First-principles data

Task: estimate the GGA-PBE result for LiNiSi2 (Cmcm).
Answer: cell volume per atom 14.3 Å^3/atom

Task: estimate the PW91 result for tetragonal CaCoO₂ (P4/mmm).
Answer: heat of formation -1.96 eV atom⁻¹

Q: What does GGA-PBE give for monoclinic Nb₃WO₈ (P2/m)?
A: The electronic density of states near the Fermi level (within about 0.4 eV) is 0.438 states/eV per atom.

Q: What does GGA-PBEsol give for orthorhombic ordered Hf₀.₇₅Zr₀.₂₅O₂ (Pmmm)?
A: The cell volume per atom is 10.6 Å^3/atom.

Task: estimate the GFN1-xTB (tight binding) result for Al5P3As2 (Cm).
Answer: K0 69 GPa

Task: estimate the r2SCAN+D3(BJ) result for WMoTe4 (P21/m) (-2.4% uniaxial strain along [010]).
Answer: lattice constant a 6.332 Å, b-axis length 3.415 Å, cell parameter along the c axis 14.34 Å, ρ_calc 8.486 g/cm³, mean nearest-neighbor separation 2.731 Å and shortest Mo–X distance (X in the first shell) 2.687 Å

Task: estimate the GGA-PBEsol result for R8 silicon.
Answer: ρ_calc 2.619 g/cm³, mean nearest-neighbor separation 2.362 Å, lattice constant a 9.379 Å, cell parameter along the c axis 5.610 Å and mean distance d_avg of the 4 nearest atoms from the Si site 2.370 Å
When Si (Fd-3m) is measured, the density is 2.34 g/cm³ (approximate).

Q: What does rVV10 give for hexagonal W₃ReSe₈ (P6̄m2) (at 1.5 GPa)?
A: The cell volume per atom is 20.7 Å^3/atom.